First-principles data

We ran r2SCAN+rVV10 on monoclinic (P21/c) Hf0.5Zr0.5O2 with Ce on 12.5% of the cation sites (clamped to the polar phase's (001) plane at 0% biaxial strain, in its own lowest orientation, one quasi-random Hf14Zr14Ce4O64 cell) and found that its effective coordination number of cerium is 6.7, its mean bond length around Ce is 2.252 angstrom, its effective coordination number of hafnium is 6.7, its mean bond length around Hf is 2.132 angstrom, its effective coordination number of zirconium is 6.7 and its mean bond length around Zr is 2.144 angstrom.
When an O atom (bonded to 1 In, 1 Ga and 1 Zn; 3.53 Å from the defect) at an O vacancy holding one H (charge +1; as H on metal; the missing O was bonded to 1 In, 1 Ga and 1 Zn; nearest metals Ga at 2.0 Å, Zn at 2.3 Å, In at 2.7 Å, Zn at 3.3 Å and Zn at 3.5 Å) in non-crystalline In–Ga–Zn oxide with [In]:[Ga]:[Zn] = 1:3:6 is calculated with HSE06 on r2SCAN geometries (remark: such values missed their lab check; a learned potential made the glass; includes a lasting rearrangement of the glass), the NQCC C_Q for ¹⁷O is 5.40 MHz.
When a C atom (in CO2; bonded to 2 O, and to O of the surface) of reacted CO2 (inserted into a surface Si-O bond) on amorphous SiO2 surface at a coverage of 4.1 OH per nm² (coverage = 0.69/nm2) is calculated with r2SCAN on r2SCAN+rVV10 geometries (remark: one small patch, and a learned potential made the glass; the surface is metastable, as it has a lower form; other products may be lower; less sure, as electrons probably drifted into a level that the hole pulls down), the QTAIM charge of C in the presence of the core hole, including the hole's charge is 1.02 e and the core-hole-induced increase in the adsorbate's Bader electron count (overestimates CT) is 0.82.
We ran PBEsol ΔSCF on HSE06 geometries on a Si atom (bonded to 1 O at 1.68 Å and 3 Si at 2.33 to 2.58 Å; 1.4 Å from the defect's centre; 0.7 Å into the Si from the interface) at an O vacancy (charge 0; 0.3 Å into the Si from the interface) in a stack of SiO2 film on the Si(001) substrate (remark: atoms' shifts narrowly missed their lab check; one small model of the interface; the frozen core made Si's shifts 12% too large in test molecules) and found that its Si 2p core-level shift relative to the same atom in the defect-free structure is -0.64 eV, its initial-state Si 2p binding energy shift relative to the same atom in the defect-free structure is -0.17 eV and its Si 2p chemical shift due to final-state effects, relative to the same atom in the defect-free system is -0.47 eV.
When S on a lattice site (S_{Si}) in diamond cubic silicon (most favourable atomic arrangement for each defect charge) is calculated with HSE06 hybrid DFT, the (0/+1) level relative to the valence band maximum is 0.89 eV, the pressure dependence of the (+1/0) level above EV, d(ET − EV)/dP is -7 meV/GPa and the pressure derivative of the (+1/0) level depth below the conduction-band minimum is -11 meV/GPa. Measurements on Si (Fd-3m) find a defect level below the conduction band of 0.31 eV (for S, donor).
When Pt-doped Pd(100) (one substitutional Pt in the topmost layer) is calculated with BEEF-vdW on rescaled rev-vdW-DF2 geometries (remark: the same calculation in rev-vdW-DF2 missed its lab check on pure metals), the energy to replace one palladium atom with platinum using the elemental solids as reservoirs is 0.13 eV and the E_segr from a like site at 3.9 Å depth to this site (negative if exothermic) is 0.20 eV.
We ran rev-vdW-DF2 on the reaction Zr(N(CH3)2)2* → Zr(N(CH3)2)* + N(CH3)2* on Si-terminated ZrSi2(021) (axes c < a < b) (remark: this method puts whole depositions too far uphill) and found that its ΔE_rxn (species adsorbed separately) is -0.43 eV.
We ran r2SCAN meta-GGA on Pt at the Cu(111)/TiN(111) coincidence interface with N-terminated TiN (area per solute 0.66 nm², supercell with 4:3 surface cells, rotation angle 30°, in-plane strains in TiN of -2.4% and -2.4%) (remark: not checked against measurements; an idealized interface, with no sites tried inside the TiN) and found that its ΔE_seg (free surface) for a solute moving from a bulk Cu substitutional site onto the TiN fracture surface, negative if bound is 2.84 eV.
When the initial uptake of MoCl5 after the inhibitor pivalic acid (100 Pa; a full layer wherever it stays) on pristine Mo(110) compared to a-SiO2 with a surface OH density of 4.1 per nm² (precursor gas at 10 Pa) is calculated with transition-state theory on optB88-vdW//r2SCAN+rVV10 (no better than guessing on published processes) (remark: r2SCAN+rVV10 missed its lab check on sticking probabilities; first steps on ideal surfaces, not a film's selectivity; one patch of a glass that a learned potential made; the limits are for a further step that takes 1 s or no time; the slab has a lower form; this approach missed its lab check on selectivity), the lower estimate of log10 of the relative uptake rate, Mo(110) vs. SiO2, at T = 250 °C is 1.8 and the upper end of the range of log10(rate on Mo(110) / rate on SiO2) for uptake at 250 °C is 12.3.
When dissociation of adsorbed SiF3N(CH3)2 into SiF2N(CH3)2* and F* on Si-terminated CoSi2(111) is calculated with harmonic transition-state theory on optB88-vdW//rev-vdW-DF2 (remark: the same calculation in rev-vdW-DF2 missed its lab check on barriers; the saddle is mainly another motion than the bond's breaking), the log10(kf/s⁻¹) at 200 °C is 5.2, the log10(kf/s⁻¹) at 300 °C is 6.2, the log10(kf/s⁻¹) at 400 °C is 6.9, the log₁₀(k_−1/s⁻¹), reverse step, per site with θ = 1 for each reacting adsorbate, T = 300 °C is 2.1 and the log10 of the reactive uptake coefficient per gas-surface collision at T = 300 °C is -6.1.
When SiH* on Ni-terminated δ-Ni2Si(100) (b < a < c) (surface cell area 1.05 nm²) is calculated with RPBE//rev-vdW-DF2 (remark: not checked against measurements; lies above a mixture of thinner and denser layers in rev-vdW-DF2), the average formation energy per adsorbate at a coverage of 3.8 nm⁻², relative to gas-phase SiH4 and H2 is -0.64 eV and the average formation energy per adsorbate at a coverage of 5.7 nm⁻², relative to gas-phase SiH4 and H2 is -0.62 eV.
When gaseous Mo(CO)3(NH3) (name: amminetricarbonylmolybdenum) is calculated with ωB97M-V//ωB97X-D3(BJ) (remark: not checked against measurements), the vertical ionization energy is 7.29 eV, the VEA is 0.50 eV, the electron affinity (adiabatic) is 0.60 eV and the anion vertical detachment energy is 0.67 eV.
We ran r2SCAN-D4//ωB97X-D3(BJ) on the product complex of the gas-phase reaction Al(CH3CH(CH3)O)(CH3)2 + SiH3OH → Al(OSiH3)(CH3)2 + CH3CH(CH3)OH (singlet; second reactant: a molecular model of a lone silanol, in its smallest model; surface modeled: silica) (remark: not checked against measurements) and found that its ΔH(298 K) relative to separated reactants is -121.3 kJ mol⁻¹.
We ran PBE0-D3(BJ)/SMD//B3LYP-D4 on the aqueous wet-etch step in which two HF together break the Hf-O bond of the HfO2 model Hf(OH)3-OHf(OH)3 (1 M pre-complexed etchant, +3 explicit H2O, new metal-ligand bond forms first) (remark: this method missed its lab check; the change with temperature is unreliable; the metal has fewer neighbors than in many solids, so may react far more easily than its film; the metal may hold too few waters; ωB97M-V's barriers on metals are below measured ones; forms with a further bridge, which can be much lower, were left out) and found that its log10 of the Eyring rate constant per bond (s⁻¹) at 80 °C and 1 M preassociated etchant is 4.9.
When a C atom (bonded to H and 2 C, and to Rh of the surface) of intact adsorbed acetylacetone (enol) on bare Rh(111) slab (coverage = 1.01/nm2) is calculated with PBEsol ΔSCF on r2SCAN+rVV10 geometries (remark: not checked against measurements), the core-level C 1s binding-energy shift (relative to C bonded to H and 2 C in gaseous Hacac, after adding the adsorbate-free surface's work function) is -0.66 eV.
When TiO2 in the rutile structure with Mg on 1 of the Ti sites and 1 O site left vacant in 8 formula units (lowest-energy arrangement considered, (101) film with in-plane lattice parameters fixed to those of MoO2, SG P1) is calculated with r2SCAN+rVV10 (remark: not checked against measurements; for one orientation of the dopants), the ΔE_strain relative to the unstrained structure is 73.3 meV per formula unit, the mean of the two in-plane principal stresses (tension taken as positive) is 8.8 GPa, the in-plane strain εa imposed through the basal lattice constant (tensile > 0) is 5.43 % and the in-plane strain imposed via lattice parameter c (positive = tensile) is -6.75 %.